DFT results

2H-tantalum(IV) sulfide, +3% (0001) biaxial strain by r2SCAN+D3(BJ) -> near-Fermi-level density of states (DOS, window half-width ≈ 0.2 eV) 0.859 states/eV per atom, strain-induced change in total energy 28.74 meV per atom, avg. in-plane stress (+ = tension) 7.616 GPa
rhombohedral PdAu2Sn4 [No. 166], +3% [0001] uniaxial strain, lateral dimensions fixed by r2SCAN meta-GGA -> near-Fermi-level density of states (DOS, window half-width ≈ 0.2 eV) 0.399 states/eV per atom, strain-induced change in total energy 6.935 meV per atom, uniaxial stress (tension positive) 3.128 GPa
orthorhombic Ba2Ir2AgRhB4 [No. 21] by r2SCAN+rVV10 -> near-Fermi-level density of states (DOS, window half-width ≈ 0.2 eV) 0.368 states/eV per atom
tetragonal LaCuAl2Ga [No. 107] by r2SCAN meta-GGA -> near-Fermi-level density of states (DOS, window half-width ≈ 0.2 eV) 0.271 states/eV per atom
Ti2Ge [I4/mcm], on the lattice of Hf2Ge by rev-vdW-DF2 -> near-Fermi-level density of states (DOS, window half-width ≈ 0.2 eV) 0.697 states/eV per atom
tetragonal LaNiZnGe2 [No. 119] by DFT (PBEsol) -> near-Fermi-level density of states (DOS, window half-width ≈ 0.2 eV) 0.289 states/eV per atom, Voigt–Reuss–Hill shear modulus 48.57 GPa, Hill-averaged Young's modulus 126.4 GPa, C11 186.0 GPa, C12 56.55 GPa, C13 74.98 GPa
tetragonal Mn2CoZn [No. 99], +0.75% (100) biaxial strain by mBEEF -> near-Fermi-level density of states (DOS, window half-width ≈ 0.2 eV) 0.768 states/eV per atom, average Fermi velocity 2.663 10⁵ m/s, spin polarization near the Fermi level -52.68 %, largest atomic spin magnetic moment 3.969 μB
hexagonal GaP (gallium(III) phosphide) [No. 187] by rSCAN -> near-Fermi-level density of states (DOS, window half-width ≈ 0.2 eV) 0.353 states/eV per atom, average Fermi velocity 11.29 10⁵ m/s, energy difference ΔE with respect to the zincblende phase 632.1 meV per atom
HgMn3S2Te2 [R3m], on the lattice of HgZn3S2Te2 by r2SCAN meta-GGA -> near-Fermi-level density of states (DOS, window half-width ≈ 0.2 eV) 0.222 states/eV per atom, spin polarization near the Fermi level -73.47 %, largest atomic spin magnetic moment 4.430 μB
monoclinic Hg2Ag3 [No. 12] by rVV10 -> near-Fermi-level density of states (DOS, window half-width ≈ 0.2 eV) 0.261 states/eV per atom
cubic Hf3SiC [No. 221] by HSE06 hybrid DFT -> near-Fermi-level density of states (DOS, window half-width ≈ 0.2 eV) 0.670 states/eV per atom
rhombohedral CoPtH6 [No. 148] by rSCAN -> near-Fermi-level density of states (DOS, window half-width ≈ 0.2 eV) 0.073 states/eV per atom, spin polarization near the Fermi level 99.86 %, largest atomic spin magnetic moment 1.024 μB
CoGeSi [F-43m] by HSE06 hybrid DFT -> near-Fermi-level density of states (DOS, window half-width ≈ 0.2 eV) 0.290 states/eV per atom, average Fermi velocity 9.222 10⁵ m/s
tetragonal BaCa4Cd [No. 123], +3% biaxial strain parallel to (001), zero out-of-plane strain by AM05 -> near-Fermi-level density of states (DOS, window half-width ≈ 0.2 eV) 1.037 states/eV per atom, strain-induced change in total energy 10.68 meV per atom, avg. in-plane stress (+ = tension) 1.502 GPa
Hf3TaN4 [Pmm2], +2.25% uniaxial strain along [100] by TASK -> near-Fermi-level density of states (DOS, window half-width ≈ 0.2 eV) 0.285 states/eV per atom
cubic Zn4Si [No. 229], using the Au4Si cell parameters by HISS -> near-Fermi-level density of states (DOS, window half-width ≈ 0.2 eV) 0.275 states/eV per atom
orthorhombic Y2CoRu3P4 [No. 21] by HSE06 hybrid DFT -> near-Fermi-level density of states (DOS, window half-width ≈ 0.2 eV) 0.241 states/eV per atom
hexagonal Zr3PdAl3Si2 [No. 189] by r2SCAN meta-GGA -> near-Fermi-level density of states (DOS, window half-width ≈ 0.2 eV) 0.624 states/eV per atom
cubic FeSi2 (iron disilicide) [No. 225], -0.5% (111) biaxial strain by DFT (PBEsol) -> near-Fermi-level density of states (DOS, window half-width ≈ 0.2 eV) 0.868 states/eV per atom, average Fermi velocity 4.088 10⁵ m/s, strain-induced change in total energy 0.359 meV per atom, avg. in-plane stress (+ = tension) -0.879 GPa
rhombohedral CaLaS2 [No. 166], using the CaYS2 cell parameters by DFT (PBEsol) -> near-Fermi-level density of states (DOS, window half-width ≈ 0.2 eV) 0.340 states/eV per atom, average Fermi velocity 6.319 10⁵ m/s, polarization-averaged intraband plasma energy 4.524 eV, ω_p (basal plane) 4.688 eV, ω_p ∥ c 4.176 eV, product of resistivity and electron mean free path, averaged over directions 17.02 10⁻¹⁶ Ω m²
tetragonal Hf3NbN4 [No. 139] by DFT (PBEsol) -> near-Fermi-level density of states (DOS, window half-width ≈ 0.2 eV) 0.368 states/eV per atom, Voigt–Reuss–Hill shear modulus 164.0 GPa, Hill-averaged Young's modulus 414.9 GPa, C11 659.0 GPa, C12 111.8 GPa, C13 112.2 GPa
BeAg2SnTe4 [I-42m] by r2SCAN+D3(BJ)-ATM -> near-Fermi-level density of states (DOS, window half-width ≈ 0.2 eV) 0.087 states/eV per atom
orthorhombic Y2ZnSb [No. 38] by DFT (PBEsol) -> near-Fermi-level density of states (DOS, window half-width ≈ 0.2 eV) 0.749 states/eV per atom, average Fermi velocity 3.087 10⁵ m/s, Voigt–Reuss–Hill shear modulus 44.05 GPa, Hill-averaged Young's modulus 110.1 GPa, polarization-averaged intraband plasma energy 2.966 eV, product of resistivity and electron mean free path, averaged over directions 19.64 10⁻¹⁶ Ω m²
tetragonal RhPtAl2 [No. 123] by DFT (PBEsol) -> near-Fermi-level density of states (DOS, window half-width ≈ 0.2 eV) 0.258 states/eV per atom, average Fermi velocity 8.662 10⁵ m/s, Voigt–Reuss–Hill shear modulus 87.67 GPa, Hill-averaged Young's modulus 230.8 GPa, polarization-averaged intraband plasma energy 6.669 eV, ω_p (basal plane) 5.091 eV